Q: What does r2SCAN+rVV10 give for the etch step (*Ge)2(*GeI)GeI + Cl2(g) → (*Ge)2GeICl + *GeICl (Cl2 breaking the Ge-Ge dimer bond) on (2×1)-reconstructed Ge(100) carrying one I on every dimer atom (1.28 nm² cell)?
A: The length of the new Ge-Cl bond in the product (shorter of two) is 2.26 Å and the length of the new Ge-Cl bond in the product (longer of two) is 2.34 Å.

Task: estimate the r2SCAN+rVV10 result for the etch step (*Ge)(*Si)(*SiH)GeH + Cl2(g) → (*Ge)(*SiH)GeHCl + *SiCl (Cl2 breaking the Ge-Si back bond) on Si0.5Ge0.5(100)-(2×1), with one H on each dimer atom (at the Ge that starts bonded to H at 1.54, Si at 2.40, Si at 2.46 and Ge at 2.44 Å, whose 2.40 Å bond breaks, 1.22 nm² cell) (remark: one random arrangement of the alloy).
Answer: Ge–Cl distance of the newly created bond at the product geometry 2.20 Å and Si–Cl distance of the newly created bond at the product geometry 2.13 Å